| Compound | Symmetry | Case | Method | Remark | Result | experiment |
|---|---|---|---|---|---|---|
| ordered chalcopyrite ZnSnP2 | - | - | HSE06+SOC | - | calculated widest gap in the density of states around EF 1.763 eV; calculated highest occupied to lowest unoccupied eigenvalue gap 1.763 eV | band gap 1.45 eV (chalcopyrite, 300 K, direct, undoped) |
| Mg3Ga2Si3N8 | P-4, tetragonal | neutral V(Mg) (site 2 of 2), cell size N_atoms = 32 | B3PW91 | doubtful | calculated widest gap in the density of states around EF 1.796 eV | - |
| W2Mo3S9Se | - | neutral Se(S) (site 1 of 9) in a sheet, cell size N_atoms = 30 | DFT-HSE06 | - | calculated widest gap in the density of states around EF 2.237 eV; calculated highest occupied to lowest unoccupied eigenvalue gap 2.237 eV | - |
| KTaO3 | Pm-3m | Cd substituting for K, 1 in 8 | DFT-r2SCAN | - | calculated widest gap in the density of states around EF 2.775 eV; calculated highest occupied to lowest unoccupied eigenvalue gap 0.000 eV | KTaO3 (Pm-3m): band gap 3.5 eV (n-type) |
| phenacite-type Ge3N4 | - | Se(Ge), on 1 of 18 sublattice sites | DFT-HSE06 | - | calculated widest gap in the density of states around EF 2.278 eV; calculated highest occupied to lowest unoccupied eigenvalue gap 2.278 eV | - |
| MgHgZnTe3 | Cm, monoclinic | - | vdW-DF2 | - | calculated widest gap in the density of states around EF 0.626 eV; calculated highest occupied to lowest unoccupied eigenvalue gap 0.626 eV | - |
| tilasite (CaMgAsO4F) | - | Sn(As), on 1 of 4 sublattice sites | DFT-HSE06 | - | calculated widest gap in the density of states around EF 3.067 eV; calculated highest occupied to lowest unoccupied eigenvalue gap 2.542 eV; total spin moment ms of the cell 1 Bohr magnetons; largest local spin magnetic moment μ_spin 0.478 Bohr magnetons | - |
| tavorite LiFeSO4F | P-1, triclinic | Nb(S), on 1 of 4 sublattice sites | DFT-HSE06 | doubtful | calculated widest gap in the density of states around EF 1.784 eV | - |